DFT results

With DFT (r2SCAN), we obtain for N interstitial migration in hexagonal AlV₂C (P6₃/mmc, #194) (highest-energy transition state of (001) in-plane migration, N with 2 Al and 1 V neighbors) a shortest nitrogen-aluminum distance of 1.84 angstrom, a shortest nitrogen-vanadium distance of 1.88 angstrom, a distance between the N atom and the closest Al site of the perfect lattice of 1.55 angstrom and a nitrogen hopping distance of 1.90 angstrom.